With r2SCAN, we obtain for triclinic V$_{2}$CaK$_{2}$O$_{7}$ (#2) a ΔE$_{f}$ of -2.7 eV/atom. With r2SCAN, we obtain for tetragonal TiSmGe (#139) a ΔE$_{f}$ of -0.8 eV/atom. Calculations on CeAuN (P4/nmm) with r2SCAN yield a ΔE$_{f}$ of -1.2 eV/atom. Calculations on trigonal MnAgLiCl$_{6}$ (#163) with r2SCAN+U yield a ΔE$_{f}$ of -1.2 eV/atom.